[r2SCAN+rVV10] SrCa2GeI2 in C2: G = 16 GPa, Young's modulus of elasticity = 39 GPa